Computed values

Compound	System	Theory	O–H distance in the transition state, breaking bond [Å]	Modulus of the imaginary harmonic frequency of the transition structure on a rigid slab [1/cm]	net atomic Bader charges summed over the adsorbate in the transition state [e]	ZPE correction to the forward barrier [eV]
the reaction H2O* → OH* + H* on Ru(0001) precovered with 1.3 dmbd per nm²	1.59 nm² cell, dmbd: 2,3-dimethylbutadiene	rev-vdW-DF2	1.44	1166	-0.39	-0.20